Simulation summary

According to DFT (PBEsol), orthorhombic GeSi$_2$O$_6$ (space group No. 21) (-1.5% biaxial (001) strain at constant perpendicular cell length) (remark: doubtful) has a harmonic mean of the directional hole effective masses of 2.622 m_0.
According to PBE+D3(BJ), monoclinic ZrTiSn$_2$Te$_8$ (space group No. 10) has a theoretical density of 6.592 g/cm3, a ⟨d$_{NN}$⟩ of 2.843 Å, a lattice parameter a of 7.301 Å, a unit cell dimension b of 3.860 Å, a lattice constant c of 12.50 Å and a conventional unit cell angle β of 92.06 degrees.
At the PET-OMat-S (machine-learned potential) level, Na2Re2AsP (space group P4mm) (+3% biaxial strain in the (001) plane, other dimensions held) shows a strain-induced change in total energy of 18.38 meV/atom and a ⟨σ$_∥$⟩ (tension positive) of 5.013 GPa.
At the DFT (PBE) level, B20 CoSi (space group P213) shows a V/N of 10.8 A^3/atom.